SiH₂Cl₂ on bare silicon(111), (2×2) with adatoms and rest atoms, molecularly adsorbed at 0.65 per nm² by r2SCAN+rVV10 (remark: at best metastable, as a reacted form is lower in r2SCAN+rVV10) => shortest nonbonded Cl···Si distance between adsorbate Cl and surface Si 3.87 Å, largest Si-H bond length change upon adsorption 0.004 Å, largest Si-Cl bond length change upon adsorption 0.003 Å